Computed values

compound  system  functional  remark  log k (base 10, k in s⁻¹) for the surface reaction from the adsorbed state at 400 °C
clean (110) surface of tungsten  reaction [C4H9S]* + Si2Cl6 → Cl* + [C4H9S]Si(SiCl3)Cl2 at a full inhibitor layer of butanethiol (bound by BuSH → C4H9S* + ½ H2; 6.1 per nm²), A = 1.48 nm², P = 10 Pa  transition-state theory on optB88-vdW//r2SCAN+rVV10  not checked against measurements; an inhibitor lifts off the surface, over an unknown barrier; from a constrained structure, not a true saddle; with estimated vibrations  -13.3